Calculated properties

non-crystalline ZrO₂ layer over a non-crystalline Al₂O₃ underlayer, O atom (bonded to 1 Al at 1.76 Å and 2 Zr at 2.04 to 2.24 Å; 2.0 Å from the defect's centre; 0.6 Å into the amorphous Al2O3 from the interface) at an O vacancy (charge +2; 2.0 Å into the amorphous Al2O3 from the interface) in a stack by r²SCAN ΔSCF on HSE06 geometries (remark: atoms' shifts narrowly missed their lab check; one small model of the interface; includes a wider rearrangement of the stack; includes this model's interface dipole) => core-level O 1s binding-energy shift (relative to the mean line inside the amorphous ZrO2 without the defect) 0.51 eV
4H-silicon carbide, complex of vanadium at the Si position and a F interstitial defect, 4H polytype, charge -1, spin 1/2, on the hexagonal site of Si, about Cs symmetry, nucleus: Si with 1 F at 1.88 Å and 4 C at 1.91 to 1.94 Å, 3.08 Å from the atom with the most spin, mean of 2 alike by HSE06 (remark: a mean over unlike nuclei or directions; the isotropic part lacks core polarization) => principal ²⁹Si hyperfine value (smallest in size) -22.2 MHz, principal ²⁹Si hyperfine value (middle in size) -22.7 MHz, principal ²⁹Si hyperfine value (largest in size) -28.0 MHz
bilayer WSSe with the S–S interface (Se–W–S/S–W–Se) and AbA BcB stacking, under a vertical pressure of 2 GPa, sites lettered from the bottom, anions in capitals by HSE06 on r²SCAN+rVV10 geometries (remark: not checked against measurements) => valence band maximum relative to the vacuum above (at Γ) -4.817 eV, share of the valence band maximum on layer 1 from the bottom 47 %, share of the valence band maximum on layer 2 from the bottom 53 %, conduction band minimum relative to the vacuum above (at K) -3.378 eV, share of the conduction band minimum on layer 1 from the bottom 100 %, share of the conduction band minimum on layer 2 from the bottom 0.00 %
H₂* → 2 H* on Al-terminated Al₃Ti(110) with 8.6 I atoms per nm² preadsorbed, 1.4 nm² cell by harmonic transition-state theory on r²SCAN+rVV10//rev-vdW-DF2 (remark: the same calculation in rev-vdW-DF2 missed its lab check on clean surfaces' barriers; the surface itself rearranges; the layer rearranges into a lower form than its reference; an adsorbed state may be short-lived; the layer has a lower arrangement that the search missed; counts from the reactant's rearranged layer; the top may be too high, as its layer is in a higher form than the reactant's; the search may have missed a lower arrangement of the layer; may include a further rebuilding of the surface; a lower path may have been missed; DFT didn't follow the whole path) => log10 of the backward rate constant in s⁻¹ (300 °C, per site at unit coverages) -3.1